Computed values

W2Rh2CoAl5 [P1], Cm order | HSE06 (remark: doubtful: it includes the strain energy of another functional's geometry) | energy relative to the C2/m ordering: 3.695 meV per atom
TaNb2MoC4 [P-1], P-1 order | LDA (remark: doubtful: it includes the strain energy of another functional's geometry) | energy relative to the C2/m ordering: -2.934 meV per atom
In2BiSe [Fd-3m] | vdW-DF3-opt1 (remark: doubtful: it includes the strain energy of another functional's geometry) | energy relative to the C2/m ordering: 36.16 meV per atom
RuTeCl [P1] | rev-vdW-DF2 (remark: doubtful: two programs disagree under rev-vdW-DF2) | energy relative to the C2/m ordering: 11.67 meV per atom
Y2SnTe4 [P1], P1 order | HSE06 | energy relative to the C2/m ordering: 2.880 meV per atom
GaNbO4 [P1], P1 order with 59% unlike pairs | MACE-MPA-0 (machine-learned potential) | energy relative to the C2/m ordering: 81.98 meV per atom
Sc2IrNi2Pt [C2/c] | HSE12s (remark: doubtful: it includes the strain energy of another functional's geometry) | energy relative to the C2/m ordering: 19.82 meV per atom
Ba2Cu2Cd2Te5 [P1], P1 order with 59% unlike pairs | HSE06 (remark: doubtful: it includes the strain energy of another functional's geometry) | energy relative to the C2/m ordering: 24.76 meV per atom
Pb2STe [Cm] | HSE06 | energy relative to the C2/m ordering: -9.000 meV per atom
VCrB2 [Cm] | rSCAN (remark: doubtful: it includes the strain energy of another functional's geometry) | energy relative to the C2/m ordering: -2.814 meV per atom
CuAgN2C2O2 [P-1], P-1 order with 100% unlike pairs | LDA (remark: doubtful: it includes the strain energy of another functional's geometry) | energy relative to the C2/m ordering: -24.30 meV per atom
SnGeSe2 [C2/m] | PBEsol | energy relative to the C2/m ordering: -5.943 meV per atom
MgY2Zn2Cd2 [P-1], P-1 order with 29% unlike pairs | HSE03 (remark: doubtful: it includes the strain energy of another functional's geometry) | energy relative to the C2/m ordering: 17.70 meV per atom